Crystal, Space group, System, Method, Remark, Surface energy [J/m2]
monoclinic Ni2GeSi, No. 4, "(001) surface plane, film thickness 9.2 Å", PBEsol, -, 0.97
trigonal TiSiC2, No. 156, "(11-20) surface plane, film thickness 4.9 Å", RPBE, doubtful: it includes the strain energy of another functional's geometry, 1.81
wolframite InNbO4, -, "(001) surface plane, film thickness 5.1 Å", PBEsol, -, 1.16
cubic Ti3Ag, No. 221, "(111) surface plane, film thickness 4.7 Å", r2SCAN, -, 1.84
LiCu2Cd, P63/mmc, "(10-10) surface, 3.7 Å film", PET-MAD-S 1.6 (machine-learned potential), -, 1.33
alpha′-Ga2S3, No. 9, "(010) surface plane, film thickness 9.6 Å", PBEsol, -, 0.50
Heusler MnRh2Ge, No. 225, "(110) surface plane, film thickness 4.3 Å", PBEsol, -, 1.71
Co2PtSi6, P-3m1, "(10-10) surface, 13.2 Å film", PET-OMat-S (machine-learned potential), -, 1.50